## a-HfO<sub>2</sub> on a-InGaZn<sub>4</sub>O<sub>7</sub>, mean line of the regular Ga atoms inside the amorphous InGaZn4O7 in a stack
PBEsol on HSE06 geometries results
remark: one small model of the interface
standard deviation of the initial-state Ga 2p core-level shift across atoms: 0.18 eV

## epitaxial In<sub>0.5</sub>Ga<sub>0.5</sub>As constrained to the in-plane lattice of its InP(001) substrate, mean line of the regular Ga atoms inside the In0.5Ga0.5As in a stack
PBEsol on HSE06 geometries results
remark: one small model of the interface; the alloy is an ordered stand-in
standard deviation of the initial-state Ga 2p core-level shift across atoms: 0.01 eV